Calculations on a neutral vacant barium site in Cu2Pd3Ba [P6/mmm] (Ba-rich conditions) with r²SCAN yield a formation enthalpy of 4.29 eV. Calculations on a neutral vacant oxygen site in Ta15Ba2O32 [R-3] (O-rich conditions) with r²SCAN yield a formation enthalpy of 6.00 eV. With r2SCAN+rVV10, we obtain for a neutral Ag vacancy in Ag3SiSe4 [I-42m] (Ag-rich) a formation enthalpy of 0.79 eV. Calculations on a neutral vacant oxygen site in TaTiGaO6 [P4_2nm] (O-rich conditions) with r²SCAN yield a formation enthalpy of 5.02 eV. Calculations on a neutral vacant oxygen site in Mn3Mg2O7 [P-1] (O-rich conditions) with r²SCAN yield a formation enthalpy of 3.09 eV. With r²SCAN, we obtain for a neutral vacant oxygen site in WSc2Ba3O9 [P-3m1] (O-rich conditions) a formation enthalpy of 6.16 eV. Calculations on a neutral O vacancy in pre-perovskite PbTiO3 [I4/m] (O-rich) with r2SCAN+U yield a formation enthalpy of 4.83 eV. Calculations on a neutral vacant calcium site in In2PtCa [Cmcm] (Ca-rich conditions) with r²SCAN yield a formation enthalpy of 2.62 eV. With r²SCAN, we obtain for a neutral vacant scandium site in In4Rh2Sc5 [Pbam] (Sc-rich conditions) a formation enthalpy of 1.72 eV. With r2SCAN+rVV10, we obtain for a neutral Se vacancy in TlHg3Se2 [C2/m] (Se-rich) a formation enthalpy of 1.13 eV. With r2SCAN+rVV10, we obtain for a neutral vacant silver site in GaMgAgSe3 [Cm] (Ag-rich conditions) a formation enthalpy of 0.55 eV. With r²SCAN, we obtain for a neutral O vacancy in HgTi(BO3)2 [R-3] (O-rich) a formation enthalpy of 4.30 eV. Calculations on a neutral vacant selenium site in PdCuKSe5 [P2_1/m] (Se-rich conditions) with r²SCAN yield a formation enthalpy of 0.34 eV. With LDA, we obtain for a neutral N vacancy in Hf2InN [P63/mmc] (N-rich) a formation enthalpy of 5.07 eV. Calculations on a neutral vacant iodine site in PbTl6I8 [Fm-3m] (I-rich conditions) with r2SCAN+rVV10 yield a formation enthalpy of 2.62 eV. Calculations on a neutral vacant copper site in ZnCuIr [C2/m] (Cu-rich conditions) with r²SCAN yield a formation enthalpy of 0.65 eV. With r²SCAN, we obtain for a neutral vacant lanthanum site in weberite-type TaLa3O7 (La-rich conditions) a formation enthalpy of 12.31 eV. With r²SCAN, we obtain for a neutral Pt vacancy in Pt3Ge2 [Pnma] (Pt-rich) a formation enthalpy of 0.78 eV. Calculations on a neutral vacant sulfur site in Pd3LaS4 [Pm-3n] (S-rich conditions) with r²SCAN yield a formation enthalpy of 2.63 eV. With r²SCAN, we obtain for a neutral vacant sulfur site in Ga2GeS [I-42d] (S-rich conditions) a formation enthalpy of 3.38 eV. Calculations on a neutral vacant vanadium site in V3LaSr3O10 [P4/mmm] (V-rich conditions) with r²SCAN yield a formation enthalpy of 4.13 eV. With r2SCAN+rVV10, we obtain for a neutral vacant indium site in InRbTe [P6_3mc] (In-rich conditions) a formation enthalpy of 0.68 eV. Calculations on a neutral vacant zirconium site in ZrPbO4 [P2/c] (Zr-rich conditions) with r²SCAN yield a formation enthalpy of 15.37 eV. With HSE06, we obtain for a neutral vacant oxygen site in ordered Sn0.5Ge0.5O2 [I4_1md] (O-rich conditions) a formation enthalpy of 4.28 eV.